Q: What does r²SCAN give for Si6Ti2V in C222?
A: The electric field gradient (EFG) Vzz at titanium nuclei is -1.48 ×10²¹ V/m², the electric field gradient asymmetry η at the titanium nucleus is 0.55, the magnitude of CQ(Ti) is 8.85 MHz, the highest zero-field quadrupole resonance frequency of the Ti nuclei is 1.84 MHz, the electric field gradient (EFG) Vzz at vanadium nuclei is 1.45 ×10²¹ V/m² and the electric field gradient asymmetry η at the vanadium nucleus is 0.30.

Q: What does r²SCAN+rVV10 give for Sr6Bi2SbN in P21/c?
A: The electric field gradient (EFG) Vzz at bismuth nuclei is -10.9 ×10²¹ V/m², the electric field gradient asymmetry η at the bismuth nucleus is 0.42, the magnitude of CQ(Bi) is 111 MHz, the highest zero-field quadrupole resonance frequency of the Bi nuclei is 18.3 MHz, the electric field gradient (EFG) Vzz at antimony nuclei is 6.49 ×10²¹ V/m² and the electric field gradient asymmetry η at the antimony nucleus is 0.85.

Q: What does r²SCAN give for Li2O4U in Pnma?
A: The electric field gradient (EFG) Vzz at uranium nuclei is 42.3 ×10²¹ V/m² and the electric field gradient asymmetry η at the uranium nucleus is 0.17.

Task: estimate the r²SCAN result for GeLa2Rh3 in R-3m.
Answer: electric field gradient (EFG) Vzz at lanthanum nuclei 10.0 ×10²¹ V/m², electric field gradient asymmetry η at the lanthanum nucleus 0.00, magnitude of CQ(La) 49.9 MHz, highest zero-field quadrupole resonance frequency of the La nuclei 10.7 MHz, electric field gradient (EFG) Vzz at rhodium nuclei 9.67 ×10²¹ V/m² and electric field gradient asymmetry η at the rhodium nucleus 0.49

Task: estimate the r²SCAN+rVV10 result for AsLaSeZn in R-3m.
Answer: electric field gradient (EFG) Vzz at lanthanum nuclei 6.02 ×10²¹ V/m², electric field gradient asymmetry η at the lanthanum nucleus 0.00, magnitude of CQ(La) 30.0 MHz, highest zero-field quadrupole resonance frequency of the La nuclei 6.42 MHz, electric field gradient (EFG) Vzz at zinc nuclei -0.97 ×10²¹ V/m² and electric field gradient asymmetry η at the zinc nucleus 0.00

Task: estimate the r²SCAN result for Ac2BiH3 in C2/m.
Answer: electric field gradient (EFG) Vzz at bismuth nuclei 12.0 ×10²¹ V/m², electric field gradient asymmetry η at the bismuth nucleus 0.24, magnitude of CQ(Bi) 122 MHz and highest zero-field quadrupole resonance frequency of the Bi nuclei 20.2 MHz

Task: estimate the r²SCAN result for Mg2GaGe in P21/m.
Answer: electric field gradient (EFG) Vzz at gallium nuclei -2.21 ×10²¹ V/m², electric field gradient asymmetry η at the gallium nucleus 0.86, magnitude of CQ(Ga) 9.16 MHz, highest zero-field quadrupole resonance frequency of the Ga nuclei 5.11 MHz, electric field gradient (EFG) Vzz at germanium nuclei 2.12 ×10²¹ V/m² and electric field gradient asymmetry η at the germanium nucleus 0.99

Task: estimate the r²SCAN result for Cu4HfPd in F-43m.
Answer: electric field gradient (EFG) Vzz at hafnium nuclei 0.00 ×10²¹ V/m², electric field gradient (EFG) Vzz at palladium nuclei 0.00 ×10²¹ V/m², electric field gradient (EFG) Vzz at copper nuclei -2.68 ×10²¹ V/m², electric field gradient asymmetry η at the copper nucleus 0.00, magnitude of CQ(Cu) 14.3 MHz and highest zero-field quadrupole resonance frequency of the Cu nuclei 7.14 MHz